DFT results

## PbMg2Se2Te (space group Immm), +2.25% uniaxial strain along [001]
GLLB-SC results
electron effective mass: 0.37 m_e

## carbon ditelluride (space group Pbcn), at a pressure of 1 GPa
HSE06+D3(BJ) results
electron effective mass: 0.38 m_e

## YGeTaO6 (space group P-31m)
DFT (r2SCAN) results
electron effective mass: 2.05 m_e

## MgGe2Sn2O5 (space group Cm)
DFT (r2SCAN) results
remark: doubtful: the cell's symmetry or starting geometry may have kept it from a lower structure
electron effective mass: 0.50 m_e

## Pb3SSe2 (space group C2/m), atomic ordering with C2/m symmetry
DFT (r2SCAN) results
remark: doubtful
electron effective mass: 0.16 m_e

## hafnium dioxide (space group P42/nmc), -1.6% uniaxial strain parallel to [110]
GLLB-SC results
electron effective mass: 0.98 m_e

## Bi4SrBaO12 (space group C2/m), ε_biax = +0.8% in the (001) plane
DFT (r2SCAN) results
electron effective mass: 0.44 m_e

## LiBrF6 (space group R-3m)
TASK results
remark: doubtful
electron effective mass: 3.55 m_e

## ZnCd5S2Te4 (space group Cm), ε_biax = +1.5% in the (001) plane
DFT (PBEsol) results
electron effective mass: 0.06 m_e

## Pb4Cd2Se3S3 (space group P1), using the Cd2Hg4Se3S3 cell parameters
DFT (r2SCAN) results
electron effective mass: 0.35 m_e

## C20H14N2 (space group P-1)
HSE06+D3 results
electron effective mass: 3.16 m_e

## Hg2KPSe4 (space group I222)
MGGAC results
electron effective mass: 0.20 m_e

## C2F3N (space group P21/c), at a pressure of 1.5 GPa
r²SCAN+D3(BJ) results
remark: doubtful
electron effective mass: 2.99 m_e

## LiNbO2 (space group P63/mmc), -3.6% uniaxial strain along [11-20], other dimensions held
hybrid DFT (HSE06) results
electron effective mass: 1.31 m_e

## FeLiBr2I2 (space group C2)
DFT (PBEsol) results
remark: doubtful
electron effective mass: 3.79 m_e

## InSc3N4 (space group R3m), +2.4% biaxial strain in the (0001) plane
DFT (r2SCAN) results
electron effective mass: 0.30 m_e

## AgNaSc2Te4 (space group Ima2)
DFT (PBEsol) results
remark: doubtful
electron effective mass: 0.63 m_e

## C18H10Cl2 (space group P-1), at a pressure of 4 GPa
TASK results
remark: doubtful
electron effective mass: 4.86 m_e

## C10O10Mn2 (space group C2/c)
rVV10 results
remark: doubtful
electron effective mass: 3.59 m_e

## C2P2Te3 (space group Pnma)
rVV10 results
remark: doubtful: the gap is so narrow that the bands may be inverted
electron effective mass: 0.39 m_e

## Zn6S2SeTe3 (space group P3m1)
DFT (PBEsol) results
electron effective mass: 0.10 m_e

## GaSbO4 (space group C2/m), +0.75% shear strain between [010] and [001]
DFT (PBEsol) results
electron effective mass: 0.23 m_e

## SiH8 (space group I-4m2), at 1 GPa
DFT (LDA) results
electron effective mass: 0.55 m_e

## delafossite CuAlO2 (space group R-3m), +2% uniaxial strain along [0001]
DFT (PBEsol) results
electron effective mass: 0.64 m_e

## BaSnZrTiO6 (space group P4mm), -0.75% biaxial strain in the (001) plane
DFT (r2SCAN) results
electron effective mass: 0.88 m_e

## monoclinic aluminium niobate, +1.6% uniaxial strain parallel to [010]
DFT (PBEsol) results
remark: doubtful
electron effective mass: 1.26 m_e

## Zn3Cd2Te2O3 (space group P1)
r²SCAN+D3(BJ)-ATM results
electron effective mass: 0.10 m_e

## C13H10N4Te5 (space group C2), ε_biax = -1.5% in the (010) plane
rVV10 results
electron effective mass: 2.77 m_e

## K2HgGeSe4 (space group I-42m)
HSE12 results
electron effective mass: 0.44 m_e

## BiSr2SbO2Te3 (space group Cm)
DFT (PBEsol) results
remark: doubtful
electron effective mass: 0.32 m_e

## CdPbF4 (space group P4/mmm), at a pressure of 20 GPa
mBEEF results
electron effective mass: 0.46 m_e

## C10H14N4NiO10 (space group P-1)
hybrid DFT (HSE06) results
remark: doubtful
electron effective mass: 6.26 m_e